Computed values

crystal, space group, functional, remark, excess enthalpy over a mechanical mixture of Pmn21 Hg4S3Se and Pmn21 Hg4S3Te [meV per atom]
Hg8S6TeSe, Pm, MS1, doubtful: it includes the strain energy of another functional's geometry, 1.273